DFT results

Compound; Symmetry; Theory; Result
Cs₅BrCl₄; I4/m; r2SCAN+rVV10 shifted to the HSE06 gap; "static refractive index n(0) 1.59; electronic dielectric constant 2.52; refractive index n (λ = 589 nm) 1.61; static electronic birefringence 0.000; refractive-index anisotropy at 589 nm 0.000; Abbe number Vd 45"
Rb3Ca2Br2Cl5; I4/mmm; r2SCAN+rVV10 shifted to the HSE06 gap; "static refractive index n(0) 1.64; electronic dielectric constant 2.68; refractive index n (λ = 589 nm) 1.66; static electronic birefringence 0.010; refractive-index anisotropy at 589 nm 0.011; Abbe number Vd 42"
Ba₃Bi₂RuO₉; P1̄; r2SCAN shifted to the HSE06 gap; "static refractive index n(0) 2.66; electronic dielectric constant 7.09; refractive index n (λ = 589 nm) 2.97; static electronic birefringence 0.067; refractive-index anisotropy at 589 nm 0.268; energy at which direct absorption first reaches 1 per micrometre 1.43 eV"
Sc2Te2S2O13; P-1; r2SCAN shifted to the HSE06 gap; "static refractive index n(0) 1.85; electronic dielectric constant 3.43; refractive index n (λ = 589 nm) 1.88; static electronic birefringence 0.084; refractive-index anisotropy at 589 nm 0.095; Abbe number Vd 36"
Rb₅I₃Br₂; C2/m; r2SCAN shifted to the HSE06 gap with spin–orbit coupling; "static refractive index n(0) 1.67; electronic dielectric constant 2.78; refractive index n (λ = 589 nm) 1.70; static electronic birefringence 0.002; refractive-index anisotropy at 589 nm 0.003; Abbe number Vd 29"
C₆H₅N₃O₂; P2₁2₁2₁; r2SCAN+rVV10 shifted to the HSE06 gap; "static refractive index n(0) 2.02; electronic dielectric constant 4.10; refractive index n (λ = 589 nm) 2.32; static electronic birefringence 0.423; refractive-index anisotropy at 589 nm 0.656; Abbe number Vd 2.5"
K₃GaSe₃; P2₁/c; r2SCAN+rVV10 shifted to the HSE06 gap; "static refractive index n(0) 2.04; electronic dielectric constant 4.17; refractive index n (λ = 589 nm) 2.14; static electronic birefringence 0.041; refractive-index anisotropy at 589 nm 0.050; Abbe number Vd 14"
Gd₂W₃O₁₂; Pbcn; r2SCAN shifted to the HSE06 gap; "static refractive index n(0) 1.70; electronic dielectric constant 2.90; refractive index n (λ = 589 nm) 1.73; static electronic birefringence 0.005; refractive-index anisotropy at 589 nm 0.006; Abbe number Vd 36"
Cs₂AgGdBr₆; Fm3̄m; r2SCAN+rVV10 shifted to the HSE06 gap; "static refractive index n(0) 1.78; electronic dielectric constant 3.17; refractive index n (λ = 589 nm) 1.81; Abbe number Vd 38; energy at which direct absorption first reaches 1 per micrometre 4.97 eV; computed absorption edge offset above Eg 0.43 eV"
ZrP₂S₆; R3; r2SCAN+rVV10 shifted to the HSE06 gap; "static refractive index n(0) 2.53; electronic dielectric constant 6.40; refractive index n (λ = 589 nm) 2.76; static electronic birefringence 0.248; refractive-index anisotropy at 589 nm 0.318; Abbe number Vd 7.1"
La2WO4(TeO3)2; C2/c; r2SCAN shifted to the HSE06 gap; "static refractive index n(0) 2.08; electronic dielectric constant 4.33; refractive index n (λ = 589 nm) 2.13; static electronic birefringence 0.076; refractive-index anisotropy at 589 nm 0.083; Abbe number Vd 29"
PdGeRuO₆; P4₂nm; r2SCAN shifted to the HSE06 gap; "static refractive index n(0) 2.98; electronic dielectric constant 8.88; refractive index n (λ = 589 nm) 3.92; static electronic birefringence 0.294; refractive-index anisotropy at 589 nm 0.632; energy at which direct absorption first reaches 1 per micrometre 1.97 eV"
YAgF₄; Pnma; r2SCAN shifted to the HSE06 gap; "static refractive index n(0) 1.63; electronic dielectric constant 2.66; refractive index n (λ = 589 nm) 1.65; static electronic birefringence 0.014; refractive-index anisotropy at 589 nm 0.016; Abbe number Vd 67"
Na₂HfGeTe₄; P2/m; r2SCAN+rVV10 shifted to the HSE06 gap; "static refractive index n(0) 3.42; electronic dielectric constant 11.7; refractive index n (λ = 589 nm) 4.37; static electronic birefringence 0.822; refractive-index anisotropy at 589 nm 0.303; energy at which direct absorption first reaches 1 per micrometre 1.30 eV"
C₁₄H₁₀N₂O₉Zn; C2/c; r2SCAN+rVV10 shifted to the HSE06 gap; "static refractive index n(0) 1.73; electronic dielectric constant 3.01; refractive index n (λ = 589 nm) 1.77; static electronic birefringence 0.317; refractive-index anisotropy at 589 nm 0.352; Abbe number Vd 26"
KFeRhSe₃; P1̄; r2SCAN shifted to the HSE06 gap; "static refractive index n(0) 3.02; electronic dielectric constant 9.12; refractive index n (λ = 589 nm) 2.96; static electronic birefringence 0.808; refractive-index anisotropy at 589 nm 0.729; energy at which direct absorption first reaches 1 per micrometre 1.61 eV"